DFT results

r2SCAN on r2SCAN+rVV10 geometries predicts that the reaction Si-O + H2O → Si-OH + H-O of one molecule with one Si-O bond in a-ZrSiO4 (for cleavage of one 1.62 Å bond chosen for its low final-state energy, with attack on Si bound to 4 O and the leaving O bridging 1 Si and 2 Zr at 90° and 171° to the cleaved bond) (remark: barely checked against measurements; a learned potential made the glass; other bonds change too; probably about 0.2 eV too low, to judge by coupled cluster on molecules; the search is unsure in glasses with a metal; includes the molecule's move from another atom, where it may react more easily; the attacked bond doesn't fully break; a higher saddle may lie on the way) has an activation barrier (from the molecule's lowest state beside the bond) of 0.95 eV.